Simulation summary

Th2Pd2In (P4/mbm, tetragonal), neutral vacancy on the In sublattice (V_In), 30-atom cell, from the pure elements by DFT-HSE06 (remark: doubtful: it includes the strain energy of another functional's geometry) → defect formation energy 2.64 eV
BaAlSiF (P4/nmm, tetragonal), (101) slab, 11.5 Å film by DFT (LDA) → work function 3.98 eV
ZrNb2MoS8 (Imm2, orthorhombic), neutral H in an interstitial position (H_i), 24-atom cell, from the pure elements by MS-B86bl (remark: doubtful: it includes the strain energy of another functional's geometry) → defect formation energy -0.33 eV
Mg3Cd3Se5Te (P3m1, trigonal), P atom occupying a Se lattice site (P_Se) (site 5 of 5), 1 in 20 by DFT-r2SCAN → substitution energy 3.01 eV
LiSbO2 (P21/m, monoclinic) by MN15 → calculated Eg 5.63 eV
InGa2B2Sb5 (Cm, monoclinic), neutral vacancy on the Ga sublattice (V_Ga) (site 2 of 2), 30-atom cell by DFT-r2SCAN → N(E) within ~0.4 eV of EF 0.220 states/eV per atom
Zr2Fe2In (P4/mbm, tetragonal), Ti atom occupying a Zr lattice site (Ti_Zr), 1 in 12 by r²SCAN+rVV10 (remark: doubtful) → N(E) within ~0.4 eV of EF 0.700 states/eV per atom, DOS spin polarization near EF -9.53 %, total spin moment ms of the cell 19.77 Bohr magnetons, largest atomic spin magnetic moment 2.360 Bohr magnetons
Ba3InS4Cl (I4/mcm), neutral Ba vacancy (10-fold site), 36-atom cell by optB88-vdW → total spin moment ms of the cell 1.992 Bohr magnetons, largest atomic spin magnetic moment 0.095 Bohr magnetons
ordered Zr0.25Ti1.75C (Pm, monoclinic), neutral vacancy on the C sublattice (V_C) (site 1 of 3), 36-atom cell, from the pure elements by DFT-PBEsol → defect formation energy 2.84 eV
ZnSeF (C2) by DFT-r2SCAN → E_form -1.46 eV atom⁻¹
CrGaSe3 (P21/m) by DFT-HSE06 → magnetic moment 0.60 μB per atom
LiCdI3 (C2/m, monoclinic) by HSE06+D3 → volume 38.0 A^3/atom
Ru3Ir (Pmmn), (100) surface, 4.3 Å film by DFT-PBEsol → work function 5.17 eV
CaTa2O6 (C2/m), neutral Ta-on-Ca antisite, 36-atom cell, from the pure elements by DFT-HSE06 (remark: doubtful: it includes the strain energy of another functional's geometry) → defect formation energy 6.64 eV
CoPd2NiGe8 (C2, monoclinic) by DFT-r2SCAN → E_form -0.09 eV atom⁻¹
Y3Ir2AgIn3 (P-62m, hexagonal) by DFT-PBEsol (remark: doubtful) → N(E) within ~0.2 eV of EF 0.589 states/eV per atom